compound, system, theory, remark, Fermi contact term for ⁶⁹Ga [MHz], dipolar hyperfine coupling T(⁶⁹Ga) (A∥ = A_iso + 2T) [MHz]
gallium(III) nitride, "In substitutional on Ga paired with the Ga vacancy, charge -2, spin 1/2, about Cs symmetry, nucleus: Ga with 4 N at 1.85 to 1.99 Å, 3.84 Å from the atom with the most spin, mean of 2 alike", DD-PBE0 on HSE06 geometries, the isotropic part lacks core polarization, -7.93, 0.28